With B3LYP-D4/C-PCM with no outer waters, we obtain for [Ag(C5H7O2)(H2O)] in aqueous solution (linear, singlet, ligand bound by 1 C; ligand, in any protonation state: acetylacetonate) an Ag–ligand bond length (C donor) of 2.187 Å and an Ag–O distance to the aqua ligand of 2.212 Å.